Simulation summary

Formula & Symmetry & System & Method & Result \\
\hline
orthorhombic TaVS$_5$ & Pmm2, no. 25 & - & PBE+D3(BJ) & density of states within about 0.2 eV of the Fermi level 0.269 states/eV per atom \\
orthorhombic WGeSi & Cmcm, no. 63 & (001)-oriented surface, 6.9 Å thick film & GGA-PBE & work function 4.53 eV \\